With phonons alone in PBEsol, at 300 K, we obtain for Al2Zn2Sr [I4/mmm] a 300 K mean free path of conduction electrons of 13.0 nm.